Simulation summary

1. TiSi (titanium silicide) (space group Pnma), (210) surface, outer planes as cut: Si2/Ti2/Ti2/Si2 at depths of 0.0/0.1/0.6/0.8 Å, axes: 6.5 × 3.6 × 5.0 Å: rev-vdW-DF2 (remark: not checked against measurements) work function 4.6 eV
2. gaseous Rh(O)H, name: hydridooxorhodium: ωB97X-D3(BJ) harmonic wavenumber (mode 1 of 3 in ascending order) 515 cm-1, harmonic wavenumber (mode 2 of 3 in ascending order) 944 cm-1, harmonic wavenumber (mode 3 of 3 in ascending order) 2073 cm-1